DFT results

Y2Se3 (Fddd) was studied in PET-OMAD-S (machine-learned potential), where its highest Γ-point phonon frequency of the simulation cell equals 226.7 1/cm.